Calculated properties

| crystal | symmetry | method | result |
|---|---|---|---|
| NaB7C2 | P4/mmm | HSE | computed minimum direct energy gap 1.43 eV |
| Pnma Ru₄Si₃ (001)/Pmc2₁ AlGaN₂ (010) [wurtzite (10-10)] | - | r2SCAN+rVV10 | smallest cross-interface atomic separation 1.81 Å; interfacial dipole 0.216 eV |